When the gas-phase dissociative ionization e⁻ + SnMe(OMe)3 → SnMe(OMe)2 + OCH3⁺ (rearranged) + 2 e⁻ is calculated with B2GP-PLYP-D3(BJ)//ωB97X-D3(BJ) (remark: not checked against measurements), the thermochemical threshold E_th(0 K) is 10.48 eV.
When the gas-phase ion-pair formation e⁻ + Al(OEt)3 → Al(OEt)2⁻ + OEt⁺ (rearranged) + e⁻ is calculated with ωB97M-V//ωB97X-D3(BJ) (remark: not checked against measurements), the thermochemical threshold E_th(0 K) is 9.58 eV.
We ran ωB97M-V//ωB97X-D3(BJ) on the gas-phase ion-pair formation e⁻ + Hf(O)H → HfH⁺ + O⁻ + e⁻ (remark: not checked against measurements; spin-contaminated) and found that its thermochemical threshold E_th(0 K) is 12.91 eV.
We ran ωB97M-V//ωB97X-D3(BJ) on e + SiHBrI → I + SiHBr+ + 2e (dissociative ionization, gas phase) (remark: not checked against measurements) and found that its thermochemical threshold E_th(0 K) is 10.72 eV.
We ran PBE0-D3(BJ)//ωB97X-D3(BJ) on the WF5⁺ + SH + 2e⁻ channel in electron ionization of gas-phase WF5(SH) (remark: not checked against measurements) and found that its thermochemical threshold E_th(0 K) is 11.37 eV.
When the gas-phase dissociative ionization e⁻ + Rh(EtCp)(cod) → Rh(EtCp) + cod⁺ + 2 e⁻ (cod: 1,5-cyclooctadiene) is calculated with ωB97M-V//ωB97X-D3(BJ) (remark: not checked against measurements), the thermochemical threshold E_th(0 K) is 12.01 eV.
When the gas-phase ion-pair formation e⁻ + GaMe(OiPr) → Ga(OiPr)⁺ + CH3⁻ + e⁻ is calculated with ωB97M-V//ωB97X-D3(BJ) (remark: not checked against measurements), the thermochemical threshold E_th(0 K) is 9.64 eV.
We ran B2GP-PLYP-D3(BJ)//ωB97X-D3(BJ) on the gas-phase dissociative electron attachment e⁻ + SeH → Se⁻ + H (remark: not checked against measurements) and found that its thermochemical threshold E_th(0 K) is 1.18 eV.